* In–As bond cleavage in InCl2(H2O)-AsH2 (a cluster model of InAs) by HCl in aqueous solution, extra explicit H2O: 3, etchant: 1 mol/L, preassociated, pathway: metal binds incoming ligand first: ωB97M-V/C-PCM//B3LYP-D4 (remark: this method missed its lab check; the metal has fewer neighbors than in many solids, so may react far more easily than its film; the metal may hold too few waters; ωB97M-V's barriers on metals are below measured ones) Gibbs energy barrier at 25 °C (largest rise from the reactants or any minimum reached first) 56.5 kJ/mol, log10 of the Eyring rate per bond in s⁻¹ (25 °C, 1 mol/L of preassociated etchant) 2.9
* pristine (100) surface of TiN, MoCl5 adsorbed on a full inhibitor layer of aniline (bound by aniline → C6H6N* + ½ H2; 4.5 per nm²), less one molecule per cell,, cell footprint 1.78 nm², gas pressure set to 10 Pa: transition-state theory on rev-vdW-DF2//r2SCAN+rVV10 (remark: not checked against measurements; the adsorbed precursor is ionized, so this holds only at about one per cell; with estimated vibrations) log10 of the equilibrium fractional coverage by the intact molecule, ignoring reactions (400 °C) -5.3
* underdense amorphous InGaZnO4 of density 4.75 g/cm³, O atom (bonded to 2 Ga and 1 Zn at 1.80 to 2.03 Å), defect-free quenched configuration #6: HSE06 on r2SCAN geometries (remark: such values missed their lab check; a learned potential made the glass; the sign means little, as η is near 1) quadrupole coupling C_Q of ¹⁷O 3.97 MHz
* Ru(10-11) surface step *Ru(acac)2 + *H → *Ru(acac) + *Hacac, Hacac: acetylacetone (enol), acac: acetylacetonate: RPBE//rev-vdW-DF2 (remark: this method puts whole depositions too far uphill; close to its periodic image, so may depend on the cell's size) reaction energy (each species adsorbed separately) -0.05 eV